compound	symmetry	system	method	result	experiment
trigonal Hg₂SeTe	P3m1	-	MACE-MPA-0 (machine-learned potential)	cell volume per atom 34.1 Å³/atom	-
tetragonal Fe₄PdPtNi₂	P4/mmm	1 + 1 superlattice	PET-OMat-S (machine-learned potential)	bulk modulus K 162 GPa	-
LaPd2Ge2	I4/mmm	-	DFT (PBEsol)	near-Fermi-level density of states (DOS, window half-width ≈ 0.4 eV) 0.567 states/eV per atom	-
tetragonal CoPtSi₂	P4mm	-	PET-OMat-S (machine-learned potential)	Hill shear modulus 67.70 GPa; E_Hill 181.6 GPa; Γ-point frequency of the computational cell's topmost phonon branch 388.7 cm-1; ν_H 0.341	-
orthorhombic HfZrTi₂Ge₄	Pmm2	2 + 2 superlattice	DFT (PBE)	mean bond length at the Zr site for 12-fold coordination 3.010 Å	-
orthorhombic In₂Al₂SbAs₂P	Pmm2	2 + 2 superlattice	DFT (PBE)	cell volume per atom 27.1 Å³/atom	-
InTe	-	sheet, two layers, parallel, Te over In	HSE06 hybrid DFT	theoretical minimum direct band gap 1.671 eV	-
monoclinic In₂GaAlP₄	Cm	-	PBE0	theoretical E_gap 2.66 eV	Al0.25Ga0.25In0.5P (alloy, F-43m): band gap 2.25 eV (disordered alloy, at direct-indirect crossover composition)
tetragonal CaPbSn₂F₄I₄	P4mm	1 + 1 superlattice	rev-vdW-DF2	effective mass of electrons 0.40 mₑ	-
NbS2	-	sheet	r2SCAN+rVV10	formation enthalpy -1.20 eV atom⁻¹	-
CoO₂	-	free-standing 2D crystal, two layers, parallel, O over Co	rev-vdW-DF2	magnetic moment per atom 0.30 μ_B/atom	-
rhombohedral LiTaO₃	R3̄c	-	DFT (PBEsol)	m_h* (harmonic average over directions) 1.694 mₑ	-
BP	-	sheet, two layers, parallel, B over B	rev-vdW-DF2	EA 4.64 eV	-
rhombohedral HgZnSeS	R3m	4 + 4 superlattice	MACE-MPA-0 (machine-learned potential)	cell volume per atom 25.3 Å³/atom	-
orthorhombic Sc₄AlInN₆	Pmmm	1 + 1 superlattice	DFT (PBE)	cell volume per atom 11.3 Å³/atom	-
monoclinic MgCdHg₂Te₄	Pm	1 + 1 superlattice	DFT (PBEsol)	mean bond length at the Cd site for 4-fold coordination 2.818 Å; mean bond length at the Mg site for 4-fold coordination 2.792 Å	-